Simulation summary

Within RPBE//r²SCAN+rVV10, the removal of one surface atom as SiCl4(g) on Cl-saturated Si(111) (one Cl bonded to each top Si atom) after 3.5 Cl per nm² has been adsorbed (surface unit cell of 1.15 nm²) (remark: not checked against measurements; a rebuilt layer, which a real surface needn't reach; an upper bound) is found to have a removal energy (at the easiest site found, with any ligands taken from the surface) of 0.05 eV.